Computed values

At the r2SCAN+D3(BJ)-ATM level, orthorhombic Sc$_2$TaNbO$_8$(010) surface (Cmmm, #65) (3.5 Å slab) shows a VBM depth below vacuum of 6.66 eV.
According to DFT (LDA), γ-titanium aluminide(110) surface (10.0 Å slab) (remark: doubtful: it includes the strain energy of another functional's geometry) has a specific surface energy of 1.92 J m-2.
At the r2SCAN+rVV10 level, a sheet of PbSnO2 (I-4m2) (1 layer) shows an enthalpy of formation of -1.27 eV atom⁻¹.
At the PBEsol+D3 level, a (110)-oriented surface of roquesite (copper indium sulfide) (7.9 Å slab) (remark: doubtful: it includes the strain energy of another functional's geometry) shows a specific surface energy of 0.71 J m-2.
According to MACE-MPA-0 (machine-learned potential), cubic CoMn(110) surface (Pm$\bar{3}$m, #221) (9.9 Å slab) has a specific surface energy of 2.10 J m-2.
At the revTPSS level, cubic strontium disilicide(001) surface (6.5 Å slab) shows a WF of 3.36 eV.
At the r2SCAN+D4 level, a two-dimensional crystal of monoclinic ordered Sb$_2$Se$_{1.5}$Te$_{1.5}$ (C2/m, #12) (1 monolayer) shows a conduction-band effective mass of 0.12 m₀.
At the vdW-DF2 level, Te replacing S in trigonal TaWSSe$_3$ (P3m1, #156) (sublattice concentration 1/4) shows a D(E) averaged from about 0.4 eV below to about 0.4 eV above E$_F$ of 0.338 states/eV per atom.
According to DFT-r2SCAN, LaRu3Ge2 (P6/mmm) has a D(E) averaged from about 0.4 eV below to about 0.4 eV above E$_F$ of 0.843 states/eV per atom.
According to PET-OMat-S (machine-learned potential), cubic FeNi$_2$O$_4$ (Fd$\bar{3}$m, #227) has a mean atomic volume of 10.5 Å^3/atom.
According to SevenNet-l3i5 (machine-learned potential), orthorhombic IrRuO$_4$ (Cmmm, #65) has a mean atomic volume of 11.0 Å^3/atom.
According to DFT-PBEsol, a neutral Al vacancy in luzonite-type Al$_{0.25}$Ga$_{0.75}$As (64 atoms per supercell, pure elements as reference) (remark: doubtful) has a formation energy of 3.43 eV.
At the DFT-PBE level, In substituting for Sn in Nb6SnPb (Pm-3) (1 in 4) (remark: doubtful: it includes the strain energy of another functional's geometry) shows a substitution energy E$_{sub}$ of 0.67 eV.
According to PBE+D3(BJ), a neutral S-on-Se antisite defect in orthorhombic ordered GaSe$_{0.25}$S$_{0.75}$ (Imm2, #44) (32 atoms per supercell, pure elements as reference) has a formation energy of -0.37 eV.
At the rev-vdW-DF2 level, the (110) surface of HfTiN2 (P4/mmm) (8.8 Å film) shows a calculated band gap of 0.00 eV.
At the DFT-PBE level, a neutral Zn vacancy in tetragonal LaZnPO (P4/nmm, #129) (-2.4% biaxial strain in the (001) plane of the ordered structure, 32-atom supercell) shows a net μ$_{spin}$ per cell of 0.026 Bohr magnetons and a max. atomic spin moment m$_s$ of 0.002 Bohr magnetons.
At the DFT (LDA) level, Al replacing Si (site 1 of 2) in hexagonal SiC (silicon carbide) (P$\bar{6}$m2, #187) (sublattice concentration 1/18) (remark: doubtful) shows a net μ$_{spin}$ per cell of 0.000 Bohr magnetons and a max. atomic spin moment m$_s$ of 0.000 Bohr magnetons.
At the EAM (force field) level, orthorhombic CoNi$_2$Cu$_3$ (Pmmm, #47) shows a lowest optical phonon frequency at Γ (imaginary shown as negative) of 85.41 cm^-1.
At the DFT-PBEsol level, a (010)-oriented surface of hexagonal PbTe (lead telluride) (P6$_3$/mmc, #194) (11.6 Å slab) shows a specific surface energy of 0.33 J m-2.
As measured, Al2O3 (amorphous) has an electron affinity of 3 eV. At the HSE06@PBE level, the (0001) surface of α-Al2O3 (R-3c) (4.4 Å film) shows a conduction band minimum below the vacuum level of 1.89 eV.
At the DFT-PBEsol level, monoclinic Co$_3$Cu$_2$ (C2/m, #12) shows an enthalpy of formation of 0.14 eV atom⁻¹.
Measurements on GeO2 (P3221) find a band gap of 6.6 eV (hexagonal, quartz type). At the HSE06@PBE level, hexagonal germanium dioxide shows a calculated smallest valence-to-conduction band gap at the same k-point of 4.941 eV.
According to DFT-PBEsol, orthorhombic ordered In$_{0.5}$Ga$_{0.5}$P(100) surface (Pmn2$_1$, #31) (10.0 Å slab) has a nearest-neighbor distance averaged over all atoms of 2.387 angstrom, a film thickness measured between the outermost atomic centers of 8.613 angstrom and a shortest nearest-neighbor distance of 2.313 angstrom.
According to MS2, zircon-type calcium chromate(110) surface (5.2 Å slab) (remark: doubtful: it includes the strain energy of another functional's geometry) has a specific surface energy of 0.48 J m-2.